{"compound": "AlB5N6", "space_group": "R3", "method": "PET-OMAD-S (machine-learned potential)", "remark": "without LO-TO splitting", "highest-frequency Γ mode without LO–TO splitting [cm⁻¹]": 1052}
{"compound": "InSc3O", "space_group": "Pm-3m", "method": "BEEF-vdW", "remark": "without LO-TO splitting", "highest-frequency Γ mode without LO–TO splitting [cm⁻¹]": 434}
{"compound": "In3N2P", "space_group": "P3m1", "system": "+3% uniaxial strain along [11-20], other dimensions held", "method": "DFT-r2SCAN", "remark": "without LO-TO splitting", "highest-frequency Γ mode without LO–TO splitting [cm⁻¹]": 537}
{"compound": "AlP", "space_group": "P42/mnm", "system": "-1.5% biaxial strain in the (100) plane", "method": "r2SCAN+D3(BJ)-ATM", "remark": "without LO-TO splitting", "highest-frequency Γ mode without LO–TO splitting [cm⁻¹]": 480}